DFT results

Task: estimate the hybrid DFT (HSE06) result for cubic CaLaCdCu (space group F-43m).
Answer: DOS near E_F (about ±0.2 eV) 0.613 states/eV per atom and mean Fermi velocity ⟨v_F⟩ 4.323 10⁵ m/s

Q: What does DFT-PBEsol give for tetragonal Co4Ga3Ge (space group P4/mmm)?
A: The DOS near E_F (about ±0.2 eV) is 0.544 states/eV per atom, the DOS spin polarization near E_F is 33.13 %, the arithmetic mean of the Voigt and Reuss shear moduli is 61.42 GPa, the isotropic Young's modulus in the Voigt–Reuss–Hill (VRH) scheme is 166.6 GPa, the elastic tensor component C11 is 244.5 GPa and the elastic tensor component C12 is 169.5 GPa.

Task: estimate the DFT (r2SCAN) result for LuRu2Ga2B (space group P4/mmm).
Answer: DOS near E_F (about ±0.2 eV) 0.282 states/eV per atom, free-carrier plasma energy averaged over all directions 3.540 eV, bare in-plane plasma frequency ω_p,ab 3.517 eV, c-axis unscreened plasma energy 3.587 eV, direction-averaged ρλ 21.79 10⁻¹⁶ Ω m² and basal-plane resistivity scaling figure of merit (ρ_0λ) 20.43 10⁻¹⁶ Ω m²

Q: What does rVV10 give for monoclinic HfZrS2Te2 (space group Cm)?
A: The DOS near E_F (about ±0.2 eV) is 0.127 states/eV per atom, the arithmetic mean of the Voigt and Reuss shear moduli is 18.59 GPa, the isotropic Young's modulus in the Voigt–Reuss–Hill (VRH) scheme is 46.55 GPa and the isotropic Poisson ratio (VRH) is 0.252.

Task: estimate the optB88-vdW result for InCrO2 (space group R-3m) (+0.5% biaxial strain in the (11-20) plane).
Answer: DOS near E_F (about ±0.2 eV) 0.241 states/eV per atom, mean Fermi velocity ⟨v_F⟩ 2.147 10⁵ m/s, DOS spin polarization near E_F 63.47 % and highest spin moment of any atom 2.815 μB

Q: What does optB88-vdW give for A15 V3Sb (space group Pm-3n)?
A: The DOS near E_F (about ±0.2 eV) is 0.670 states/eV per atom.

Q: What does hybrid DFT (HSE06) give for rhombohedral RhPt (space group R-3m)?
A: The DOS near E_F (about ±0.2 eV) is 1.186 states/eV per atom and the mean Fermi velocity ⟨v_F⟩ is 5.381 10⁵ m/s.

Q: What does DFT (LDA) give for tetragonal Ba2Al4Si3Ge (space group P-4m2)?
A: The DOS near E_F (about ±0.2 eV) is 0.367 states/eV per atom.

Q: What does DFT (r2SCAN) give for Nb2Fe (space group P-3m1) (on the lattice of Nb2Ru)?
A: The DOS near E_F (about ±0.2 eV) is 0.940 states/eV per atom, the DOS spin polarization near E_F is 8.57 % and the highest spin moment of any atom is 2.362 μB.

Q: What does DFT (r2SCAN) give for hexagonal Hf4ZnAlC2 (space group P-6m2)?
A: The DOS near E_F (about ±0.2 eV) is 0.458 states/eV per atom.

Task: estimate the DFT (r2SCAN) result for TiPtZnIn (space group F-43m).
Answer: DOS near E_F (about ±0.2 eV) 0.508 states/eV per atom, mean Fermi velocity ⟨v_F⟩ 3.887 10⁵ m/s, free-carrier plasma energy averaged over all directions 4.148 eV and direction-averaged ρλ 13.77 10⁻¹⁶ Ω m²

Q: What does DFT-PBEsol give for hexagonal Au3Ag (space group P-6m2)?
A: The DOS near E_F (about ±0.2 eV) is 0.293 states/eV per atom, the mean Fermi velocity ⟨v_F⟩ is 12.40 10⁵ m/s, the free-carrier plasma energy averaged over all directions is 8.479 eV, the bare in-plane plasma frequency ω_p,ab is 8.870 eV, the c-axis unscreened plasma energy is 7.639 eV and the direction-averaged ρλ is 8.714 10⁻¹⁶ Ω m².